compound & symmetry & system & method & remark & result \\
\hline
hexagonal CoPd₅ & P-62m & +2.25% biaxial strain in the (10-10) plane, other dimensions held & PET-OMat-S (machine-learned potential) & - & lowest zone-center optical phonon frequency (negative if imaginary) 80.08 cm⁻¹ \\
tetragonal TiTa₂Mo & P4/mmm & - & N12 & - & lowest zone-center optical phonon frequency (negative if imaginary) 87.23 cm⁻¹ \\
LaNbAl4 & F-43m & - & HSE06 & - & lowest zone-center optical phonon frequency (negative if imaginary) 89.03 cm⁻¹ \\
W4Ag & I4/mmm & - & PBEsol & - & lowest zone-center optical phonon frequency (negative if imaginary) 94.69 cm⁻¹; phonon contribution to the basal-plane electrical resistivity at room temperature 102.5 μΩ·cm; phonon-limited resistivity along the c axis at room temperature 73.86 μΩ·cm; λe-ph 1.521; electron MFP at room temperature 2.084 nm \\
tetragonal BaLi₂Se₂ & I4/mmm & - & r2SCAN & - & lowest zone-center optical phonon frequency (negative if imaginary) 67.34 cm⁻¹; directionally averaged lattice thermal conductivity κL at room temperature 2.898 W/m-K; κL perpendicular to c at room temperature 3.167 W/m-K; lattice thermal conductivity κL along c at room temperature 2.359 W/m-K; mean phonon thermal conductivity κph at room temperature, excluding phonon-isotope scattering 3.050 W/m-K \\
trigonal Hg₂Mg₄SeTe₅ & P3m1 & -1.6% uniaxial strain along [11-20] & PET-OMat-S (machine-learned potential) & - & lowest zone-center optical phonon frequency (negative if imaginary) 15.50 cm⁻¹ \\
SrMgAgSn2 & I-4m2 & - & PBEsol & - & lowest zone-center optical phonon frequency (negative if imaginary) 38.74 cm⁻¹ \\
monoclinic Sn₃SiGe₄ & Cm & at 0.5 GPa & r2SCAN & - & lowest zone-center optical phonon frequency (negative if imaginary) 37.68 cm⁻¹ \\
tetragonal AgGa₂BiTe₂ & I-4m2 & - & SevenNet-0 (machine-learned potential) & - & lowest zone-center optical phonon frequency (negative if imaginary) 34.12 cm⁻¹ \\
tetragonal Ca₃AgGa₂ & P4/mmm & - & HSE06 & - & lowest zone-center optical phonon frequency (negative if imaginary) 69.20 cm⁻¹ \\
beta-GaS & P63/mmc & - & r2SCAN+D3(BJ) & - & lowest zone-center optical phonon frequency (negative if imaginary) 22.05 cm⁻¹ \\
LaPdSn & P-62m & - & PBEsol & - & lowest zone-center optical phonon frequency (negative if imaginary) 81.72 cm⁻¹ \\
K2Ag2ThS4 & C2/m & -1.6% uniaxial strain along [100] & PBEsol & - & lowest zone-center optical phonon frequency (negative if imaginary) 62.27 cm⁻¹ \\
CsRbThSrS4 & P2/m & - & r2SCAN & - & lowest zone-center optical phonon frequency (negative if imaginary) 49.26 cm⁻¹ \\
cubic ZrRuAl₂ & F-43m & - & r2SCAN & - & lowest zone-center optical phonon frequency (negative if imaginary) 165.7 cm⁻¹; directionally averaged lattice thermal conductivity κL at room temperature 6.911 W/m-K; mean phonon thermal conductivity κph at room temperature, excluding phonon-isotope scattering 7.017 W/m-K \\
monoclinic SiSSe & C2/m & - & HSE06+D3 & - & lowest zone-center optical phonon frequency (negative if imaginary) 48.41 cm⁻¹ \\
In2Ga2SSe3 & Pm & -3% biaxial strain in the (001) plane & r2SCAN+D3(BJ) & - & lowest zone-center optical phonon frequency (negative if imaginary) 48.58 cm⁻¹ \\
tetragonal CuGaS₂ & P-4m2 & on the lattice of CuGaSe2 & r2SCAN & - & lowest zone-center optical phonon frequency (negative if imaginary) 66.48 cm⁻¹ \\
V3Mo5 & P4/mmm & - & HSE06 & - & lowest zone-center optical phonon frequency (negative if imaginary) 61.70 cm⁻¹ \\
trigonal ZrTi₄VN₆ & P3m1 & - & PET-OMAD-S (machine-learned potential) & - & lowest zone-center optical phonon frequency (negative if imaginary) 111.2 cm⁻¹ \\
Y4P3Sb & Cmmm & - & r2SCAN & - & lowest zone-center optical phonon frequency (negative if imaginary) 96.48 cm⁻¹ \\
tetragonal Y₂LuFeO & P4/mmm & at 15 GPa & PBEsol & - & lowest zone-center optical phonon frequency (negative if imaginary) 80.07 cm⁻¹ \\
monoclinic SbNS & P2₁/c & - & rVV10 & doubtful: the result may have an error that comes from the set-up or the analysis & lowest zone-center optical phonon frequency (negative if imaginary) -55.63 cm⁻¹ \\
Cs3TaO2S2 & Imm2 & at 2 GPa & r2SCAN+D3(BJ) & - & lowest zone-center optical phonon frequency (negative if imaginary) -72.13 cm⁻¹; average electronic part of the relative permittivity 3.214; directionally averaged long-wavelength refractive index 1.793 \\